First-principles data

crystal	symmetry	functional	remark	result
C6H4N4O2Zn	P2_12_12_1	r2SCAN+rVV10	-	shortest C–H bond length 1.08 angstrom; dNN(N–N) 1.14 angstrom; shortest C–O bond length 1.26 angstrom; shortest C–N bond length 1.34 angstrom; dNN(C–C) 1.38 angstrom; shortest Zn–N bond length 2.02 angstrom
CeLa2Li3S6	C2/m	r2SCAN shifted to the HSE06 gap	-	index of refraction at 589 nm for light polarized perpendicular to the ab-plane 2.15; n (E ∥ a, λ = 589 nm) 2.25; refractive index along the b axis at 589 nm 2.25
K5US5	C2/m	HSE06	-	theoretical electronic band gap 2.60 eV
GaCuYLa	F-43m	r2SCAN	metallic, and in good metals electrons carry most of the heat	K/G 2.36; longitudinal speed of sound 3.98 km s⁻¹; transverse acoustic velocity 2.07 km s⁻¹; average sound velocity 2.32 km s⁻¹; Debye temperature 239 K; minimal lattice thermal conductivity (k_min) 0.54 W/m-K
Li4PbO4	Cmcm	r2SCAN	-	average QTAIM atomic volume of Li 3.0 Å³; average QTAIM atomic volume of Pb 17.4 Å³; average QTAIM atomic volume of O 17.1 Å³
Mo2ScYC3	Cm	r2SCAN	-	B0 170 GPa
Os2CaO6	P-31m	r2SCAN	-	Néel temperature 331 K; mean-field estimate of the ordering temperature 788 K; Curie–Weiss temperature -1040 K; energy span of the magnon dispersion 159 meV; maximum magnon velocity 57 km s⁻¹; minimum magnon velocity v_min 13 km s⁻¹
AuAg6F12	P-1	r2SCAN	-	44 component of the elastic stiffness tensor in Voigt notation 6.5 GPa; 55 component of the elastic stiffness tensor in Voigt notation 16.5 GPa; 66 component of the elastic stiffness tensor in Voigt notation 7.7 GPa; 14 component of the elastic stiffness tensor in Voigt notation 1.4 GPa; 15 component of the elastic stiffness tensor in Voigt notation 10.6 GPa; 16 component of the elastic stiffness tensor in Voigt notation 3.1 GPa